DFT results

LAK run on PtCuAl4 (Cmmm), at a pressure of 12 GPa finished: theoretical band-gap energy = 0.00 eV
WC run on FeMnCdPb (P4mm), at a pressure of 1.5 GPa finished: density of states within about 0.2 eV of the Fermi energy = 0.870 states/eV per atom, ⟨vF⟩ = 2.690 10⁵ m/s, spin polarization around the Fermi energy = -59.90 %, largest on-site spin moment = 3.515 μB